DFT results

| crystal | symmetry | system | functional | result |
|---|---|---|---|---|
| cubic BaSrTi2O6 | Fm-3m, no. 225 | - | PBE | formation energy -3.11 eV per atom |
| trigonal Ge2InSbTe5 | P3m1, no. 156 | +3% uniaxial strain along [1-100], other dimensions held | rev-vdW-DF2 | energy relative to the unstrained cell 5.212 meV/atom; uniaxial stress, positive in tension 1.821 GPa |